{"compound": "H in Ti-doped Cu (50 ppm Ti, 141 °C, −1.5 GPa)", "method": "LDA", "remark": "positive pressure is hydrostatic tension", "migration energy [eV]": 0.418, "trap binding energy Eb [eV]": 0.120, "log₁₀ of the apparent diffusion constant in m²·s⁻¹": -11.42, "log10 permeability (mol/m/s/Pa^0.5)": -14.13}